| crystal | system | functional | remark | result |
|---|---|---|---|---|
| methylated amorphous SiO2 (a model of SiOCH), with 2.8 Si-CH3 and 1.4 OH per nm², carrying the product of O-H* + Ru(PhEt)(Et-chd) → O-Ru(PhEt)(Et-chd·H)* | reaction Ru(PhEt)(Et-chd·H)* + H2 → RuH(PhEt)(Et-chd·H)* + H* (with that H on an atom that held the fragment), in-plane cell area 1.45 nm², pressure of the gas 10 Pa | transition-state theory on HSE06-D3(BJ)//r2SCAN+rVV10 | not checked against measurements; a by-product's leaving isn't counted; a lower path may exist; a product has no bond to the surface, and might desorb; one patch of a glass that a learned potential made; other bonds change too; the product can fall back, so it assumes a further step that takes 1 s; the slab may have a lower form | log10 of net reaction events per site per second at 150 °C, disregarding competing reactions -10.9; log10 of net reaction events per site per second at 250 °C, disregarding competing reactions -8.2; log10 of net reaction events per site per second at 350 °C, disregarding competing reactions -6.4; log10 of net reaction events per site per second at 450 °C, disregarding competing reactions -5.9 |
| non-crystalline Si₃N₄ with 4.3 surface NH₂ and 4.3 surface NH per square nanometer | reaction C5H9O2* + H2 → tBuCOOH + H* at a full inhibitor layer of pivalic acid (bound by tBuCOOH + NH2* → C5H9O2* + NH3; 3.4 per nm²), in-plane cell area 1.16 nm², pressure of the gas 10 Pa | transition-state theory on HSE06-D3(BJ)//r2SCAN+rVV10 | r2SCAN+rVV10 missed its lab check on layers' densities and losses; a higher saddle may lie on the way; its edge-sharing tetrahedra may be unusually reactive; one patch of a glass that a learned potential made; the loss may only thin the layer; the slab has a lower form | log10 of net reaction events per site per second at 150 °C, disregarding competing reactions -20.8; log10 of net reaction events per site per second at 250 °C, disregarding competing reactions -16.5; log10 of net reaction events per site per second at 350 °C, disregarding competing reactions -13.5; log10 of net reaction events per site per second at 450 °C, disregarding competing reactions -11.4 |
| bare Ru(0001) surface | reaction [C2H3O2]* + RuCpEt(CO)2 → [C2H3O2]Ru(C5H5)Et(CO)* + CO (RuCpEt(CO)2 = dicarbonyl(cyclopentadienyl)(ethyl)ruthenium) at a full inhibitor layer of acetic acid (bound by AcOH → C2H3O2* + ½ H2; 7.6 per nm²), in-plane cell area 1.57 nm², pressure of the gas 10 Pa | transition-state theory on r2SCAN+rVV10 | not checked against measurements; a higher saddle may lie on the way; an unconfirmed saddle; with estimated vibrations | log10 of net reaction events per site per second at 150 °C, disregarding competing reactions -33.6; log10 of net reaction events per site per second at 250 °C, disregarding competing reactions -27.8; log10 of net reaction events per site per second at 350 °C, disregarding competing reactions -23.8 |
| bare W(110) | reaction [C8H20NSi]* + Hf(NMe2)4 → NMe2* + [C8H20NSi]Hf(NMe2)3* (Hf(NMe2)4 = tetrakis(dimethylamido)hafnium) at a full inhibitor layer of butyl(dimethylamino)dimethylsilane (bound by SiMe2(nBu)(NMe2) → SiC8H20N* + ½ H2; 2.0 per nm²), 1.48 nm² cell, gas at 10 Pa | transition-state theory on optB88-vdW//r2SCAN+rVV10 | not checked against measurements; from a constrained structure, not a true saddle; the final products' energy is unknown; with estimated vibrations | log10 of net reaction events per site per second at 150 °C, disregarding competing reactions -29.6; log10 of net reaction events per site per second at 250 °C, disregarding competing reactions -25.3; log10 of net reaction events per site per second at 350 °C, disregarding competing reactions -22.3 |
| OH-terminated amorphous Al₂O₃ (7.2 OH nm⁻²) | reaction O-H* + MoO2Cl2 → O-MoO2Cl* + HCl at a full inhibitor layer of (dimethylamino)trimethylsilane (bound by SiMe3(NMe2) + H* → SiC3H9* + C2H7N; 2.7 per nm²), in-plane cell area 1.11 nm², pressure of the gas 10 Pa | transition-state theory on HSE06-D3(BJ)//r2SCAN+rVV10 | not checked against measurements; one patch of a glass that a learned potential made; the slab has a lower form; with estimated vibrations | log10 of net reaction events per site per second at 250 °C, disregarding competing reactions -1.9; log10 of net reaction events per site per second at 400 °C, disregarding competing reactions -1.7; log10 of net reaction events per site per second at 550 °C, disregarding competing reactions -1.5 |
| OH-terminated amorphous HfO₂ (6.7 OH nm⁻²) | reaction [I]* + HfCl4 → Cl* + [I]HfCl3* at a full inhibitor layer of iodoethane (bound by EtI → C2H5* + I*; 1.7 per nm²), less one molecule per cell,, in-plane cell area 1.19 nm², pressure of the gas 10 Pa | transition-state theory on r2SCAN+rVV10 | not checked against measurements; in the adsorbed product the ligand only bridges to the surface; one patch of a glass that a learned potential made; the product can fall back, so it assumes a further step that takes 1 s; with estimated vibrations | log10 of net reaction events per site per second at 150 °C, disregarding competing reactions -12.5; log10 of net reaction events per site per second at 250 °C, disregarding competing reactions -7.7; log10 of net reaction events per site per second at 350 °C, disregarding competing reactions -5.3 |